Computed values

At the r2SCAN level, Cl in place of Al at the Σ = 7 (321) symmetric tilt grain boundary (tilt axis [-111]) in CsCl-type RuAl (one solute atom per 1.00 nm²) (remark: not checked against measurements) shows a minimum segregation energy over all sites, relative to a substitutional site in bulk RuAl (negative if bound) of -1.09 eV. According to scalar-relativistic PBE0, an isolated neutral Cl–Ru atom pair (lowest electronic state found, head-on collision, by centre-of-mass energy) (remark: not checked against measurements) has a r$_{min}$(E = 1000 eV) of 0.553 Å and a r$_{min}$(E = 3000 eV) of 0.3789 Å. According to PBEsol, a 4-atom Pt cluster on CH$_3$-terminated Si(111), with one CH$_3$ per top-layer Si atom (lowest form found, unreacted with the surface) (remark: the same calculation in r2SCAN+rVV10 missed its lab check; rests on an intact structure that is metastable against reacting with the surface; the program warned about an electronic state) has an E$_b$ = (E$_{slab}$ + n E$_{atom}$ − E$_{cluster}$/slab)/n of 3.64 eV. According to HSE06 ΔSCF on r²SCAN+rVV10 geometries, a C atom (bonded to 3 H and Al; one of 2 alike) of intact adsorbed AlMe2(OiPr) on NH$_2$-terminated AlN(0001) with NH$_3$ replacing NH$_2$ on one in four of the top Al atoms (coverage 1.00 per nm²) (remark: its lab check passed, but had no case like this; the slab has an unscreened polarization field; the slab's own field lowers the top's lines by roughly 0.55 eV against the substrate's) has a C 1s core-level binding energy (CLBE, from the surface's pre-adsorption vacuum level, aligned to one measured peak) of 287.26 eV. At the HSE06 on r²SCAN+rVV10 geometries level, wurtzite GaN with Zn on 25% of the cation sites and Nb on 12.5% of the cation sites (stress-free, one quasi-random Ga30Zn12Nb6N48 cell) (remark: this method missed its lab check) shows a calculated bandgap energy (counting any defect levels) of 1.91 eV. At the r²SCAN with spin–orbit coupling + Boltzmann transport with a constant mean free path level, Ir$_3$ScB$_4$ [P6$_3$/m, hexagonal] (r2SCAN structure) (remark: the same calculation in r2SCAN missed its lab check) shows a 1/(e·abs(mean R$_H$)) at 295 K of 0.226 ×10²² cm⁻³ and a Hall mobility per nanometre of carrier mean free path (T = 295 K) of 4.03 cm²/(V s). At the scalar-relativistic Hartree-Fock level, an isolated neutral C–Se atom pair (lowest electronic state found, head-on collision, by centre-of-mass energy) (remark: not checked against measurements) shows a r$_{min}$(E = 1000 eV) of 0.3765 Å and a r$_{min}$(E = 3000 eV) of 0.2299 Å. At the r²SCAN+rVV10 level, the reaction Ru(tmm)(CO)3 → Ru(tmm)(CO)2* + CO (Ru(tmm)(CO)3 = tricarbonyl(trimethylenemethane)ruthenium) at a full inhibitor layer of acetic acid (bound by AcOH + OH* → C2H3O2* + H2O; 5.7 per nm²), less one molecule per cell, on OH-covered wurtzite CoO(0001) (5.7 bridging OH/nm²) as a model for the native oxide on Co (1.40 nm² cell) shows an interatomic distance between the reacting ruthenium and oxygen atoms at the transition state of 2.82 Å and an interatomic distance between the reacting ruthenium and carbon atoms at the transition state of 2.80 Å. According to RPBE-D3//r²SCAN+rVV10, MeSH adsorbed on fluorinated monoclinic HfO2(-111), with 18.3 F per nm² (coverage 0.76 per nm², intact) (remark: not checked against measurements; the surface is metastable, as it has a lower form; a bond of the surface opens) has an adsorption energy, defined as E(adsorbate/surface) − E(surface) − E(free adsorbate) of -0.60 eV. At the r²SCAN+rVV10//rev-vdW-DF2 level, CHCHCHCHCCH(ads) → CHCHCH(ads) + CHCCH(ads) on PtSi(011) with Si termination, axes b < a < c (remark: not checked against measurements) shows an energy change of the surface reaction, each species adsorbed on its own of -0.02 eV. According to ωB97X-D3(BJ), the AlH(CH$_3$)$_2$···N$_2$H$_4$ precursor complex on the gas-phase protolysis pathway to Al(NH$_2$NH)(CH$_3$)$_2$ + H$_2$ (singlet) has a hydrogen–hydrogen distance for the bond formed by the reaction of 2.20 Å and a H–H Mayer bond order (bond formed in the reaction) of 0.03. At the HSE06 level, interstitial Ta in gallium nitride (remark: a lower state may be missing; a further charge may be stable; this method missed its lab check) shows an upper limit of the stable charge-state range of 5 e and a lowest charge state that is stable of 0.00 e.